Relaxed structures from a DFT study of a Si vacancy near the interface of pseudomorphic Si on Si0.75Ge0.25(001)

They can include metastable forms and reference structures, such as a clean host or a free molecule. Learned potentials proposed many of the starting structures, and made any amorphous part.

A periodic cell (Ge30Si209, charge +1, net moment 1 μB), relaxed in r2SCAN:
239
Lattice="12.287 0 0 0 12.287 0 0 0 32.6992" pbc="T T T"
Si 7.977 0.591 0.699
Si 11.655 1.862 0.708
Si 3.057 3.051 0.722
Si 6.732 4.313 0.701
Ge 10.425 5.512 0.726
Si 1.842 6.733 0.722
Si 5.513 7.985 0.723
Ge 9.189 9.193 0.742
Ge 0.62 10.395 0.707
Si 4.299 11.662 0.726
Ge 12.28 0.018 2.095
Si 3.683 1.216 2.082
Ge 7.361 2.451 2.085
Si 11.048 3.656 2.113
Si 2.422 4.882 2.069
Si 6.151 6.146 2.064
Si 9.816 7.34 2.146
Si 1.23 8.546 2.108
Si 4.892 9.817 2.09
Si 8.537 11.066 2.092
Si 0.591 4.307 3.448
Ge 4.284 5.53 3.444
Si 1.869 0.605 3.458
Si 5.508 1.798 3.459
Si 9.222 3.04 3.481
Si 7.956 6.72 3.471
Si 11.676 7.951 3.465
Si 3.059 9.207 3.458
Si 6.722 10.433 3.458
Ge 10.38 11.666 3.501
Ge 1.197 2.445 4.843
Si 12.271 6.119 4.838
Si 3.634 7.374 4.825
Si 7.354 8.577 4.775
Si 11.071 9.787 4.803
Si 2.477 11.068 4.805
Si 6.135 12.277 4.829
Si 9.784 1.252 4.896
Ge 4.905 3.636 4.877
Ge 8.562 4.849 4.91
Si 7.931 0.622 6.236
Si 11.626 1.834 6.243
Si 10.458 5.494 6.232
Si 1.822 6.736 6.193
Ge 5.525 7.938 6.176
Ge 9.225 9.136 6.162
Ge 0.619 10.456 6.19
Si 4.295 11.718 6.179
Si 3.041 3.066 6.255
Si 6.707 4.163 6.367
Si 1.216 8.572 7.539
Si 12.274 0.02 7.591
Si 3.636 1.226 7.555
Si 11.039 3.67 7.6
Si 2.426 4.912 7.578
Si 6.136 6.091 7.594
Si 9.812 7.306 7.581
Ge 4.935 9.873 7.557
Ge 8.634 11.045 7.557
Si 7.285 2.295 7.789
Si 1.839 0.633 8.928
Si 4.294 5.474 8.918
Si 7.971 6.736 8.923
Ge 3.038 9.225 8.932
Si 6.766 10.533 8.93
Si 9.194 3.045 8.973
Si 0.602 4.299 8.956
Ge 11.663 7.99 8.95
Si 10.469 11.687 8.971
Ge 6.238 0.348 10.046
Si 9.863 1.236 10.325
Si 1.267 2.475 10.292
Si 8.576 4.913 10.292
Si 0.026 6.136 10.32
Ge 7.387 8.641 10.303
Si 11.073 9.864 10.341
Si 2.425 11.102 10.295
Si 4.897 3.753 10.383
Ge 3.696 7.339 10.354
Ge 4.341 11.816 11.539
Si 8.023 0.674 11.664
Ge 11.725 1.824 11.688
Si 3.072 3.077 11.682
Si 6.777 4.299 11.677
Ge 10.425 5.571 11.668
Si 1.828 6.741 11.714
Si 5.565 7.974 11.699
Si 9.236 9.267 11.697
Si 0.637 10.454 11.688
Si 7.41 2.486 13.046
Si 1.262 8.622 13.033
Ge 4.96 9.889 13.014
Si 8.604 11.102 13.037
Si 3.669 1.262 13.051
Ge 11.067 3.704 13.096
Si 2.48 4.933 13.067
Si 6.154 6.148 13.066
Si 9.798 7.424 13.051
Si 0.03 12.255 13.08
Si 1.866 0.584 14.416
Ge 5.542 1.863 14.425
Si 9.192 3.114 14.449
Si 0.663 4.304 14.427
Si 4.318 5.542 14.425
Si 7.995 6.776 14.426
Ge 11.673 8.035 14.41
Si 3.08 9.24 14.405
Si 6.804 10.478 14.431
Si 10.45 11.684 14.404
Ge 9.821 1.242 15.805
Ge 1.258 2.448 15.807
Si 4.93 3.728 15.814
Si 8.602 4.948 15.803
Ge 0.031 6.147 15.819
Si 3.713 7.402 15.77
Si 7.383 8.621 15.782
Si 11.049 9.88 15.806
Si 2.471 11.056 15.79
Si 6.151 12.279 15.811
Si 5.545 8.007 17.142
Si 0.62 10.466 17.149
Si 7.963 0.61 17.185
Si 11.678 1.853 17.194
Si 3.117 3.094 17.181
Si 6.771 4.326 17.163
Si 10.434 5.529 17.177
Si 1.899 6.79 17.17
Si 9.22 9.227 17.152
Si 4.305 11.673 17.154
Si 0.01 0.006 18.526
Si 3.704 1.234 18.517
Si 7.373 2.472 18.518
Si 11.06 3.697 18.531
Si 2.479 4.935 18.523
Si 6.151 6.166 18.512
Si 9.835 7.387 18.514
Si 1.239 8.624 18.511
Si 4.92 9.837 18.512
Si 8.599 11.057 18.524
Si 1.856 0.625 19.87
Si 5.538 1.85 19.877
Si 9.216 3.075 19.877
Si 0.625 4.318 19.868
Si 4.316 5.544 19.877
Si 7.992 6.772 19.87
Si 11.683 7.996 19.864
Si 3.079 9.229 19.87
Si 6.759 10.445 19.876
Si 10.448 11.673 19.871
Si 6.15 0.004 21.228
Si 9.831 1.23 21.225
Si 1.235 2.469 21.22
Si 4.92 3.694 21.227
Si 8.601 4.923 21.223
Si 0.004 6.154 21.223
Si 3.689 7.383 21.227
Si 7.373 8.605 21.231
Si 11.062 9.833 21.225
Si 2.465 11.069 21.226
Si 7.992 0.614 22.581
Si 11.677 1.848 22.573
Si 3.075 3.079 22.578
Si 6.762 4.304 22.581
Si 10.447 5.534 22.575
Si 1.846 6.765 22.579
Si 5.53 7.991 22.582
Si 9.219 9.218 22.58
Si 0.619 10.45 22.576
Si 4.306 11.679 22.581
Si 0.001 0.004 23.93
Si 3.686 1.234 23.931
Si 7.373 2.457 23.932
Si 11.058 3.688 23.929
Si 2.455 4.919 23.932
Si 6.142 6.145 23.934
Si 9.83 7.373 23.932
Si 1.228 8.606 23.932
Si 4.915 9.833 23.934
Si 8.603 11.059 23.936
Si 1.842 0.617 25.285
Si 5.529 1.842 25.284
Si 9.216 3.069 25.284
Si 0.612 4.301 25.285
Si 4.298 5.529 25.285
Si 7.987 6.756 25.285
Si 11.672 7.987 25.285
Si 3.071 9.218 25.285
Si 6.758 10.443 25.287
Si 10.446 11.674 25.287
Si 9.827 1.227 26.642
Si 1.224 2.457 26.64
Si 4.91 3.683 26.636
Si 8.596 4.909 26.638
Si 12.282 6.142 26.64
Si 3.681 7.371 26.635
Si 7.371 8.597 26.638
Si 11.056 9.828 26.64
Si 2.454 11.059 26.638
Si 6.138 12.284 26.639
Si 7.979 0.609 27.992
Si 11.669 1.84 27.997
Si 3.069 3.069 27.991
Si 6.751 4.293 27.991
Si 10.438 5.521 27.991
Si 1.84 6.756 27.99
Si 5.525 7.98 27.986
Si 9.212 9.212 27.993
Si 0.613 10.44 27.992
Si 4.294 11.67 27.994
Si 3.677 1.226 29.348
Si 7.359 2.448 29.346
Si 2.452 4.912 29.343
Si 6.129 6.135 29.34
Si 9.818 7.362 29.342
Si 1.225 8.597 29.346
Si 4.91 9.82 29.338
Si 8.592 11.053 29.347
Si 12.282 12.279 29.348
Si 11.051 3.681 29.352
Si 1.836 0.608 30.703
Si 5.517 1.836 30.707
Si 9.201 3.059 30.698
Si 0.613 4.296 30.7
Si 4.29 5.523 30.703
Si 7.969 6.75 30.69
Si 11.665 7.972 30.689
Si 3.074 9.203 30.699
Si 6.746 10.436 30.697
Si 10.437 11.666 30.699
Si 8.562 4.901 32.035
Si 0.01 6.142 32.05
Si 7.332 8.582 32.044
Si 11.039 9.807 32.032
Si 2.483 11.054 32.042
Si 9.82 1.219 32.058
Si 1.219 2.452 32.057
Si 4.892 3.679 32.06
Si 3.677 7.362 32.066
Si 6.132 12.274 32.056

A periodic cell (Ge30Si209, charge +2), relaxed in r2SCAN:
239
Lattice="12.287 0 0 0 12.287 0 0 0 32.6992" pbc="T T T"
Si 7.988 0.594 0.689
Si 11.668 1.866 0.699
Si 3.064 3.055 0.713
Si 6.741 4.319 0.692
Ge 10.441 5.517 0.723
Si 1.847 6.742 0.716
Si 5.519 7.991 0.712
Ge 9.203 9.204 0.726
Ge 0.633 10.397 0.698
Si 4.308 11.665 0.716
Ge 0.005 0.022 2.084
Si 3.692 1.221 2.069
Ge 7.375 2.456 2.071
Si 11.073 3.656 2.109
Si 2.428 4.888 2.057
Si 6.161 6.155 2.051
Si 9.836 7.357 2.128
Si 1.239 8.555 2.107
Si 4.901 9.822 2.08
Si 8.55 11.071 2.082
Si 5.519 1.805 3.441
Ge 4.285 5.544 3.422
Si 7.972 6.753 3.439
Si 6.734 10.435 3.443
Si 1.885 0.606 3.453
Si 9.238 3.046 3.466
Si 0.614 4.31 3.456
Si 11.687 7.958 3.464
Si 3.073 9.211 3.454
Ge 10.396 11.665 3.491
Ge 4.913 3.651 4.842
Si 0.001 6.126 4.838
Si 3.642 7.377 4.82
Si 7.363 8.588 4.771
Si 11.074 9.791 4.806
Si 2.476 11.069 4.8
Si 6.145 12.281 4.804
Si 9.81 1.258 4.878
Ge 1.224 2.434 4.851
Ge 8.607 4.892 4.853
Si 7.942 0.623 6.207
Si 11.644 1.837 6.249
Si 10.47 5.51 6.227
Si 1.837 6.735 6.196
Ge 5.53 7.944 6.167
Ge 9.224 9.153 6.169
Ge 0.629 10.452 6.194
Si 4.319 11.702 6.17
Si 3.09 3.071 6.274
Si 6.73 4.257 6.272
Si 3.652 1.188 7.546
Si 1.222 8.567 7.544
Si 0.007 0.018 7.591
Si 7.387 2.433 7.598
Si 11.051 3.681 7.592
Si 2.441 4.91 7.586
Si 6.14 6.109 7.59
Si 9.814 7.316 7.581
Ge 4.934 9.859 7.556
Ge 8.633 11.067 7.568
Si 4.316 5.441 8.924
Si 7.971 6.746 8.923
Ge 3.044 9.206 8.942
Si 6.752 10.539 8.933
Si 1.866 0.624 8.957
Si 9.194 3.068 8.969
Si 0.61 4.297 8.957
Ge 11.664 7.989 8.954
Si 10.479 11.692 8.976
Ge 6.116 0.23 10.184
Si 9.832 1.236 10.311
Si 1.262 2.471 10.299
Si 8.569 4.923 10.298
Si 0.026 6.132 10.323
Ge 7.374 8.639 10.314
Si 11.058 9.858 10.345
Si 2.404 11.067 10.316
Si 4.93 3.678 10.364
Ge 3.701 7.31 10.356
Ge 4.269 11.747 11.637
Si 7.993 0.685 11.668
Ge 11.702 1.82 11.685
Si 3.079 3.06 11.681
Si 6.773 4.296 11.684
Ge 10.422 5.57 11.67
Si 1.827 6.729 11.719
Si 5.554 7.961 11.707
Si 9.222 9.266 11.701
Si 0.611 10.439 11.7
Si 1.252 8.607 13.039
Si 8.582 11.097 13.039
Si 3.644 1.255 13.08
Si 7.397 2.488 13.06
Ge 11.059 3.701 13.098
Si 2.481 4.918 13.067
Si 6.148 6.138 13.075
Si 9.789 7.42 13.055
Ge 4.942 9.836 13.069
Si 0.011 12.252 13.081
Si 1.839 0.583 14.434
Ge 5.53 1.857 14.437
Si 0.659 4.297 14.428
Si 4.309 5.535 14.432
Si 7.987 6.771 14.431
Ge 11.662 8.027 14.415
Si 3.052 9.218 14.435
Si 6.794 10.473 14.447
Si 10.433 11.684 14.406
Si 9.188 3.109 14.457
Ge 9.811 1.238 15.813
Ge 1.242 2.447 15.821
Si 4.921 3.724 15.823
Si 8.594 4.943 15.808
Ge 0.023 6.139 15.821
Si 3.701 7.385 15.789
Si 7.377 8.612 15.792
Si 11.037 9.875 15.806
Si 2.455 11.052 15.801
Si 6.14 12.275 15.822
Si 5.537 8.002 17.149
Si 7.954 0.607 17.193
Si 11.666 1.851 17.206
Si 3.107 3.09 17.188
Si 6.763 4.322 17.169
Si 10.427 5.524 17.181
Si 1.885 6.78 17.182
Si 9.214 9.222 17.158
Si 0.605 10.463 17.156
Si 4.293 11.669 17.161
Si 0.001 0.004 18.533
Si 3.696 1.232 18.523
Si 7.367 2.47 18.524
Si 11.051 3.695 18.539
Si 2.47 4.928 18.532
Si 6.145 6.162 18.518
Si 9.831 7.382 18.519
Si 1.229 8.62 18.516
Si 4.913 9.834 18.517
Si 8.593 11.054 18.529
Si 1.849 0.622 19.875
Si 5.532 1.848 19.881
Si 9.209 3.074 19.883
Si 0.618 4.314 19.875
Si 4.31 5.542 19.882
Si 7.987 6.769 19.874
Si 11.676 7.993 19.869
Si 3.071 9.226 19.873
Si 6.753 10.443 19.879
Si 10.441 11.671 19.877
Si 6.146 0.003 21.23
Si 9.827 1.228 21.23
Si 1.23 2.466 21.225
Si 4.916 3.693 21.231
Si 8.597 4.922 21.228
Si 0 6.152 21.228
Si 3.684 7.382 21.229
Si 7.37 8.604 21.233
Si 11.058 9.831 21.229
Si 2.461 11.067 21.229
Si 7.988 0.613 22.584
Si 11.674 1.846 22.576
Si 3.072 3.078 22.58
Si 6.759 4.304 22.583
Si 10.443 5.533 22.578
Si 1.843 6.764 22.581
Si 5.527 7.99 22.583
Si 9.216 9.217 22.582
Si 0.615 10.448 22.578
Si 4.303 11.678 22.582
Si -0.001 0.004 23.931
Si 3.685 1.234 23.932
Si 7.372 2.458 23.933
Si 11.057 3.689 23.93
Si 2.455 4.919 23.932
Si 6.141 6.146 23.934
Si 9.828 7.373 23.933
Si 1.228 8.606 23.933
Si 4.915 9.834 23.934
Si 8.602 11.059 23.937
Si 1.842 0.617 25.283
Si 5.529 1.843 25.284
Si 9.216 3.07 25.284
Si 0.613 4.302 25.284
Si 4.299 5.529 25.284
Si 7.987 6.757 25.285
Si 11.672 7.988 25.284
Si 3.072 9.218 25.284
Si 6.758 10.443 25.287
Si 10.445 11.675 25.287
Si 6.14 -0.001 26.637
Si 9.829 1.23 26.641
Si 1.227 2.459 26.637
Si 4.913 3.685 26.635
Si 8.598 4.911 26.637
Si 12.284 6.144 26.637
Si 3.684 7.373 26.633
Si 7.373 8.599 26.636
Si 11.058 9.83 26.637
Si 2.456 11.061 26.635
Si 7.983 0.612 27.989
Si 11.674 1.843 27.993
Si 3.072 3.071 27.988
Si 6.754 4.295 27.989
Si 10.441 5.524 27.988
Si 1.843 6.758 27.986
Si 5.529 7.981 27.984
Si 9.215 9.214 27.989
Si 0.616 10.443 27.987
Si 4.298 11.672 27.99
Si 3.683 1.229 29.343
Si 7.365 2.451 29.343
Si 11.057 3.686 29.348
Si 2.458 4.916 29.338
Si 6.136 6.137 29.338
Si 9.823 7.366 29.337
Si 1.231 8.601 29.34
Si 4.915 9.822 29.334
Si 8.598 11.057 29.342
Si 0.002 12.283 29.34
Si 1.842 0.61 30.695
Si 5.524 1.839 30.702
Si 9.209 3.063 30.693
Si 0.621 4.3 30.694
Si 4.295 5.526 30.698
Si 7.978 6.753 30.687
Si 11.671 7.976 30.682
Si 3.08 9.205 30.692
Si 6.753 10.439 30.69
Si 10.445 11.672 30.69
Si 1.229 2.456 32.047
Si 8.575 4.904 32.032
Si 0.019 6.15 32.042
Si 7.34 8.587 32.036
Si 11.05 9.816 32.02
Si 2.492 11.058 32.033
Si 6.14 12.278 32.049
Si 9.83 1.223 32.051
Si 4.901 3.683 32.054
Si 3.683 7.366 32.059

A periodic cell (Ge30Si209, charge -1, net moment 3 μB), relaxed in r2SCAN:
239
Lattice="12.287 0 0 0 12.287 0 0 0 32.6992" pbc="T T T"
Si 7.988 0.6 0.705
Si 11.671 1.867 0.711
Si 3.066 3.057 0.727
Si 6.743 4.321 0.707
Ge 10.44 5.52 0.733
Si 1.848 6.74 0.725
Si 5.521 7.993 0.725
Ge 9.206 9.213 0.734
Ge 0.635 10.402 0.709
Si 4.309 11.668 0.731
Ge 0.013 0.023 2.1
Si 3.695 1.223 2.09
Ge 7.376 2.46 2.094
Si 11.07 3.661 2.119
Si 2.433 4.891 2.073
Si 6.162 6.158 2.067
Si 9.837 7.367 2.134
Si 1.242 8.553 2.114
Si 4.904 9.824 2.097
Si 8.551 11.075 2.099
Ge 4.293 5.535 3.448
Si 7.981 6.758 3.447
Si 1.883 0.612 3.471
Si 5.52 1.808 3.467
Si 9.245 3.053 3.483
Si 0.612 4.307 3.462
Si 11.688 7.962 3.476
Si 3.068 9.214 3.464
Si 6.732 10.446 3.466
Ge 10.4 11.675 3.502
Si 6.146 -0.001 4.839
Si 0.005 6.127 4.848
Si 3.649 7.382 4.832
Si 7.362 8.588 4.783
Si 11.075 9.796 4.819
Si 2.494 11.071 4.816
Si 9.799 1.252 4.895
Ge 1.233 2.451 4.871
Ge 4.92 3.649 4.883
Ge 8.593 4.901 4.866
Si 7.945 0.662 6.23
Si 10.474 5.506 6.231
Si 1.844 6.733 6.207
Ge 5.533 7.948 6.193
Ge 9.219 9.165 6.184
Ge 0.629 10.461 6.201
Si 4.3 11.729 6.193
Si 11.642 1.839 6.25
Si 3.083 3.042 6.294
Si 6.766 4.229 6.297
Si 1.227 8.573 7.549
Si 0.004 0.027 7.611
Si 3.741 1.223 7.627
Si 11.052 3.678 7.61
Si 2.465 4.906 7.593
Si 6.137 6.089 7.593
Si 9.81 7.313 7.583
Ge 4.943 9.879 7.569
Ge 8.603 11.076 7.58
Si 7.289 2.397 7.686
Si 1.871 0.635 8.932
Si 9.181 3.052 8.939
Si 7.969 6.728 8.929
Si 0.622 4.299 8.953
Si 4.323 5.438 8.956
Ge 11.663 7.989 8.953
Ge 3.044 9.227 8.95
Si 6.742 10.555 8.98
Si 10.464 11.692 8.97
Ge 6.096 0.343 10.081
Si 9.814 1.234 10.311
Si 1.276 2.47 10.298
Si 4.949 3.589 10.291
Si 8.558 4.893 10.291
Si 0.028 6.13 10.322
Ge 3.704 7.316 10.335
Ge 7.367 8.631 10.297
Si 11.054 9.861 10.344
Si 2.414 11.095 10.316
Si 7.96 0.649 11.643
Ge 4.324 11.75 11.602
Ge 11.7 1.817 11.664
Si 3.099 3.082 11.668
Si 6.736 4.289 11.664
Ge 10.413 5.563 11.657
Si 1.833 6.734 11.713
Si 5.552 7.957 11.71
Si 9.214 9.259 11.697
Si 0.618 10.444 11.688
Si 3.646 1.247 13.044
Si 7.396 2.477 13.025
Si 9.785 7.415 13.046
Si 1.254 8.608 13.031
Ge 4.929 9.844 13.05
Si 8.585 11.105 13.03
Ge 11.059 3.695 13.087
Si 2.475 4.905 13.055
Si 6.154 6.124 13.059
Si 0.009 12.252 13.073
Si 1.849 0.583 14.413
Ge 5.527 1.854 14.413
Si 9.175 3.105 14.434
Si 0.654 4.302 14.42
Si 4.306 5.534 14.42
Si 7.978 6.771 14.425
Ge 11.661 8.026 14.405
Si 3.06 9.212 14.43
Si 6.79 10.465 14.433
Si 10.433 11.674 14.399
Ge 9.809 1.238 15.797
Ge 1.242 2.444 15.804
Si 4.919 3.719 15.806
Si 8.592 4.939 15.795
Ge 0.017 6.135 15.815
Si 3.696 7.377 15.781
Si 7.379 8.615 15.785
Si 11.04 9.873 15.802
Si 2.455 11.049 15.787
Si 6.14 12.274 15.804
Si 5.535 7.999 17.14
Si 0.609 10.46 17.149
Si 4.293 11.668 17.148
Si 7.952 0.606 17.18
Si 11.665 1.849 17.192
Si 3.105 3.087 17.176
Si 6.759 4.319 17.156
Si 10.421 5.523 17.174
Si 1.883 6.774 17.177
Si 9.212 9.223 17.154
Si 0 0.003 18.524
Si 3.696 1.229 18.512
Si 7.365 2.468 18.514
Si 11.05 3.692 18.53
Si 2.468 4.923 18.526
Si 6.144 6.16 18.509
Si 9.828 7.381 18.513
Si 1.232 8.616 18.51
Si 4.912 9.832 18.508
Si 8.593 11.056 18.522
Si 1.847 0.621 19.868
Si 5.53 1.847 19.873
Si 9.207 3.072 19.876
Si 0.615 4.31 19.871
Si 4.308 5.539 19.875
Si 7.985 6.768 19.869
Si 11.675 7.991 19.863
Si 3.072 9.225 19.868
Si 6.752 10.442 19.872
Si 10.441 11.672 19.872
Si 6.145 0.002 21.225
Si 9.827 1.228 21.226
Si 1.229 2.463 21.222
Si 4.916 3.691 21.226
Si 8.597 4.921 21.223
Si 0.001 6.151 21.224
Si 3.685 7.38 21.225
Si 7.369 8.604 21.229
Si 11.058 9.83 21.223
Si 2.461 11.066 21.224
Si 7.987 0.613 22.581
Si 11.672 1.846 22.575
Si 3.071 3.078 22.577
Si 6.758 4.303 22.58
Si 10.443 5.532 22.575
Si 1.843 6.764 22.578
Si 5.527 7.99 22.581
Si 9.215 9.216 22.579
Si 0.614 10.448 22.576
Si 4.302 11.678 22.579
Si -0.001 0.003 23.931
Si 3.685 1.234 23.931
Si 7.373 2.457 23.932
Si 11.057 3.689 23.93
Si 2.455 4.919 23.931
Si 6.142 6.145 23.933
Si 9.829 7.372 23.932
Si 1.228 8.605 23.932
Si 4.915 9.834 23.933
Si 8.602 11.058 23.935
Si 1.842 0.618 25.285
Si 5.529 1.843 25.284
Si 9.216 3.071 25.285
Si 0.613 4.303 25.285
Si 4.299 5.53 25.285
Si 7.987 6.756 25.286
Si 11.672 7.988 25.286
Si 3.071 9.219 25.285
Si 6.758 10.444 25.287
Si 10.445 11.674 25.288
Si 6.141 0 26.64
Si 9.83 1.23 26.643
Si 1.228 2.461 26.64
Si 4.914 3.685 26.638
Si 8.598 4.911 26.64
Si 12.285 6.145 26.641
Si 3.685 7.374 26.636
Si 7.374 8.599 26.639
Si 11.059 9.83 26.641
Si 2.457 11.062 26.638
Si 7.983 0.613 27.993
Si 11.674 1.845 27.996
Si 3.073 3.072 27.993
Si 6.754 4.296 27.994
Si 10.441 5.524 27.993
Si 1.844 6.76 27.991
Si 5.529 7.983 27.987
Si 9.215 9.216 27.994
Si 0.616 10.444 27.992
Si 4.298 11.673 27.995
Si 0.004 0 29.346
Si 2.459 4.917 29.345
Si 6.136 6.139 29.344
Si 9.824 7.367 29.344
Si 1.232 8.602 29.346
Si 4.917 9.824 29.34
Si 8.6 11.059 29.349
Si 3.685 1.231 29.35
Si 7.366 2.453 29.35
Si 11.057 3.685 29.354
Si 1.845 0.613 30.704
Si 5.525 1.841 30.712
Si 9.209 3.065 30.703
Si 0.621 4.301 30.701
Si 4.296 5.528 30.707
Si 7.976 6.755 30.694
Si 11.671 7.979 30.69
Si 3.082 9.208 30.699
Si 6.753 10.442 30.699
Si 10.447 11.677 30.697
Si 8.574 4.908 32.042
Si 0.019 6.149 32.05
Si 7.343 8.59 32.047
Si 11.055 9.822 32.027
Si 2.495 11.059 32.044
Si 9.832 1.226 32.063
Si 1.23 2.458 32.059
Si 4.902 3.685 32.067
Si 3.684 7.369 32.069
Si 6.143 12.28 32.062

A periodic cell (Ge30Si209, charge +2), relaxed in HSE06:
239
Lattice="12.287 0 0 0 12.287 0 0 0 32.6992" pbc="T T T"
Si 7.988 0.594 0.678
Si 11.668 1.867 0.69
Si 3.064 3.054 0.703
Si 6.74 4.321 0.681
Ge 10.442 5.516 0.715
Si 1.848 6.741 0.707
Si 5.519 7.992 0.702
Ge 9.202 9.204 0.717
Ge 0.634 10.395 0.688
Si 4.309 11.664 0.707
Si 2.427 4.887 2.046
Si 6.163 6.157 2.039
Ge 0.005 0.021 2.076
Si 3.693 1.22 2.059
Ge 7.377 2.457 2.061
Si 11.075 3.655 2.103
Si 9.838 7.357 2.121
Si 1.24 8.552 2.099
Si 4.9 9.821 2.071
Si 8.547 11.072 2.073
Si 1.887 0.606 3.442
Si 5.519 1.803 3.43
Si 0.615 4.312 3.448
Ge 4.285 5.547 3.41
Si 7.973 6.753 3.429
Si 3.073 9.211 3.446
Si 6.732 10.434 3.434
Si 9.241 3.045 3.458
Si 11.688 7.956 3.457
Ge 10.393 11.665 3.485
Ge 1.219 2.431 4.845
Ge 4.914 3.651 4.83
Ge 8.611 4.893 4.845
Si 0 6.125 4.831
Si 3.639 7.378 4.812
Si 7.363 8.587 4.759
Si 11.076 9.789 4.797
Si 2.476 11.07 4.791
Si 6.146 12.281 4.792
Si 9.81 1.26 4.874
Si 7.943 0.613 6.197
Si 11.64 1.837 6.248
Si 10.473 5.509 6.224
Si 1.834 6.737 6.187
Ge 5.53 7.943 6.158
Ge 9.225 9.147 6.16
Ge 0.629 10.452 6.188
Si 4.325 11.695 6.158
Si 3.084 3.09 6.263
Si 6.728 4.263 6.264
Si 3.591 1.179 7.504
Si 1.219 8.565 7.539
Si 0.004 0.018 7.587
Si 7.422 2.442 7.571
Si 11.051 3.681 7.59
Si 2.431 4.917 7.584
Si 6.142 6.11 7.586
Si 9.814 7.312 7.578
Ge 4.932 9.855 7.553
Ge 8.642 11.063 7.563
Si 4.31 5.452 8.91
Si 7.971 6.743 8.921
Ge 3.04 9.202 8.941
Si 6.759 10.526 8.923
Si 1.851 0.621 8.97
Si 9.202 3.068 8.978
Si 0.606 4.3 8.958
Ge 11.662 7.989 8.954
Si 10.482 11.69 8.979
Ge 6.137 0.178 10.224
Si 9.837 1.232 10.312
Si 1.256 2.475 10.3
Si 8.568 4.924 10.296
Si 0.025 6.133 10.326
Ge 7.377 8.634 10.318
Si 2.398 11.061 10.317
Si 4.907 3.727 10.396
Ge 3.699 7.309 10.365
Si 11.058 9.857 10.35
Ge 4.255 11.744 11.649
Si 8.009 0.688 11.684
Ge 11.701 1.818 11.694
Si 3.064 3.055 11.694
Si 6.782 4.295 11.692
Ge 10.42 5.571 11.675
Si 1.823 6.728 11.726
Si 5.556 7.958 11.714
Si 9.223 9.266 11.707
Si 0.609 10.436 11.706
Si 1.252 8.606 13.045
Si 8.585 11.094 13.049
Si 3.641 1.255 13.092
Si 7.398 2.488 13.069
Ge 11.059 3.702 13.106
Si 2.482 4.92 13.075
Si 6.147 6.137 13.083
Si 9.786 7.421 13.061
Ge 4.943 9.831 13.08
Si 0.012 12.247 13.089
Si 1.836 0.579 14.443
Ge 5.529 1.857 14.448
Si 0.661 4.295 14.437
Si 4.309 5.535 14.441
Si 7.987 6.77 14.439
Ge 11.661 8.027 14.423
Si 3.05 9.215 14.445
Si 10.434 11.682 14.415
Si 9.187 3.111 14.466
Si 6.797 10.472 14.458
Ge 9.809 1.237 15.822
Ge 1.244 2.445 15.831
Si 4.921 3.726 15.833
Si 8.593 4.944 15.817
Ge 0.025 6.137 15.83
Si 3.701 7.384 15.796
Si 7.378 8.611 15.799
Si 11.036 9.875 15.816
Si 2.454 11.049 15.809
Si 6.14 12.272 15.832
Si 7.952 0.605 17.203
Si 11.665 1.85 17.216
Si 3.109 3.09 17.198
Si 6.763 4.323 17.177
Si 10.426 5.522 17.189
Si 1.888 6.779 17.192
Si 5.537 8.001 17.155
Si 9.213 9.221 17.166
Si 0.605 10.462 17.164
Si 4.291 11.668 17.168
Si 0.001 0.002 18.54
Si 3.698 1.23 18.529
Si 7.366 2.47 18.531
Si 11.05 3.693 18.548
Si 2.471 4.927 18.541
Si 6.145 6.162 18.525
Si 9.831 7.381 18.525
Si 1.23 8.619 18.522
Si 4.913 9.832 18.523
Si 8.592 11.052 18.536
Si 1.849 0.622 19.88
Si 5.532 1.847 19.887
Si 9.208 3.073 19.889
Si 0.617 4.313 19.881
Si 4.311 5.541 19.888
Si 7.988 6.769 19.879
Si 11.677 7.992 19.874
Si 3.071 9.226 19.879
Si 6.752 10.441 19.884
Si 10.441 11.67 19.882
Si 6.146 0.002 21.234
Si 9.827 1.227 21.233
Si 1.23 2.465 21.229
Si 4.917 3.692 21.235
Si 8.597 4.921 21.231
Si 0.001 6.152 21.232
Si 3.684 7.382 21.233
Si 7.37 8.603 21.237
Si 11.059 9.83 21.232
Si 2.462 11.066 21.233
Si 7.988 0.612 22.586
Si 11.673 1.845 22.578
Si 3.072 3.078 22.582
Si 6.759 4.303 22.585
Si 10.444 5.532 22.579
Si 1.843 6.763 22.583
Si 5.527 7.989 22.585
Si 9.216 9.216 22.584
Si 0.616 10.448 22.58
Si 4.303 11.677 22.584
Si 0 0.003 23.931
Si 3.686 1.233 23.932
Si 7.373 2.457 23.933
Si 11.057 3.688 23.93
Si 2.455 4.918 23.933
Si 6.141 6.145 23.935
Si 9.829 7.372 23.933
Si 1.228 8.605 23.933
Si 4.915 9.833 23.934
Si 8.602 11.058 23.937
Si 1.843 0.617 25.282
Si 5.529 1.842 25.282
Si 9.216 3.07 25.283
Si 0.613 4.302 25.282
Si 4.299 5.529 25.283
Si 7.987 6.756 25.284
Si 11.672 7.987 25.283
Si 3.072 9.218 25.282
Si 6.758 10.443 25.285
Si 10.446 11.674 25.285
Si 9.83 1.229 26.638
Si 1.227 2.459 26.634
Si 4.913 3.684 26.632
Si 8.598 4.91 26.634
Si 12.285 6.143 26.634
Si 3.685 7.372 26.63
Si 7.373 8.598 26.634
Si 11.059 9.829 26.635
Si 2.457 11.061 26.632
Si 6.141 12.285 26.634
Si 7.983 0.611 27.984
Si 11.674 1.843 27.988
Si 3.073 3.071 27.983
Si 6.754 4.294 27.984
Si 10.441 5.523 27.983
Si 1.843 6.758 27.982
Si 5.529 7.98 27.979
Si 9.216 9.214 27.985
Si 0.616 10.442 27.982
Si 4.298 11.671 27.985
Si 3.684 1.229 29.337
Si 7.365 2.45 29.337
Si 11.057 3.685 29.342
Si 2.458 4.915 29.332
Si 6.136 6.136 29.332
Si 9.824 7.365 29.331
Si 1.232 8.6 29.334
Si 4.916 9.822 29.327
Si 8.599 11.057 29.336
Si 0.003 12.283 29.334
Si 1.843 0.61 30.688
Si 5.524 1.839 30.695
Si 9.209 3.062 30.685
Si 0.621 4.3 30.686
Si 4.295 5.526 30.691
Si 7.977 6.753 30.679
Si 11.671 7.975 30.673
Si 3.081 9.204 30.684
Si 6.753 10.439 30.682
Si 10.446 11.673 30.682
Si 9.832 1.223 32.043
Si 1.229 2.455 32.038
Si 4.9 3.682 32.046
Si 8.575 4.903 32.023
Si 0.021 6.149 32.032
Si 7.339 8.587 32.026
Si 11.05 9.816 32.009
Si 2.495 11.058 32.024
Si 6.141 12.277 32.04
Si 3.683 7.366 32.051
